Simulation summary

- second intermediate in the aqueous cleavage of the Si-Si bond of Si(SiH3)(OH)2-SiH3 (a cluster model of silicon) by OH⁻ with N(CH3)4⁺, 3 further explicit waters, etchant at 1 mol/L, its parts already together, associative path; at this point: with the bond broken and a new group on the center: ωB97M-V/SMD//B3LYP-D4 q_IAO(central Si) 1.51 e, charge of the departing Si atom in the intrinsic atomic orbital basis -0.29 e
- third transition state in the aqueous cleavage of the Si-Si bond of Si(OH)2F-SiH3 (a cluster model of silicon) by HF2⁻, 3 further explicit waters, etchant at 1 mol/L, associative path; at this point: H transfer: ωB97M-V/SMD//B3LYP-D4 q_IAO(central Si) 2.03 e, charge of the departing Si atom in the intrinsic atomic orbital basis -0.07 e